{"compound": "monoclinic hafnium(IV) oxide", "space_group": "#14", "system": "substitutional N on the O site adjacent to substitutional Ta on the Hf site, charge -1, spin 1/2, on the O site with 4 Hf at a mean 2.20 Å, about C1 symmetry, nucleus: N with 3 Hf at 2.11 to 2.16 Å and 1 Ta at 2.12 Å, part of the defect, 2.12 Å from the atom with the most spin", "method": "HSE06", "l = 1 component of the spin population in the atom's PAW sphere [electrons]": 0.002}